Computed values

| formula | symmetry | method | ΔE_f [eV atom⁻¹] |
|---|---|---|---|
| Ta2VRh9 | No. 123 | r2SCAN meta-GGA | -0.6 |
| Zr2RhCu | No. 38 | r2SCAN meta-GGA | -0.5 |
| RbPtWO6 | No. 74 | r2SCAN meta-GGA | -1.6 |
| Zn2In2Sn | No. 10 | r2SCAN meta-GGA | 0.1 |
| Mg3Ni2AuIn3 | P-62m | r2SCAN meta-GGA | -0.2 |
| Fr2BiCuCl6 | No. 225 | r2SCAN+rVV10 | -1.6 |
| CaSc2Pd4Zn | R-3m | r2SCAN meta-GGA | -0.7 |
| CaMg11Rh | No. 12 | r2SCAN meta-GGA | -0.1 |